Al2SeS (space group R3m), sheet, 4 layers
functional: PBE+D3(BJ)
remark: doubtful
electron affinity χ: 4.07 eV